Computed values

Compound & Symmetry & Case & Functional & E_form of ionized F at the CBM [eV] \\
\hline
orthorhombic inverse perovskite Ca₃GeO & Pnma, No. 62 & F_O center & derived from HSE06, and from a hydrogen-like model (on r²SCAN's band mass), and from the study of a defect (r²SCAN, against HSE06's band edges) & 0.99 \\